According to HSE06 on r2SCAN geometries, an O atom (bonded to 2 In and 1 Ga; 3.79 Å from the defect) at an O vacancy holding two H (charge +2; as one H on metal and a hydroxyl; the missing O was bonded to 1 In and 3 Zn; nearest metals Zn at 1.9 Å, In at 1.9 Å, Zn at 2.0 Å, Zn at 3.1 Å and Zn at 3.2 Å) in low-density amorphous InGaZnO4 (4.75 g/cm³) (remark: such values missed their lab check; a learned potential made the glass) has a ¹⁷O quadrupolar coupling constant C_Q of 6.11 MHz.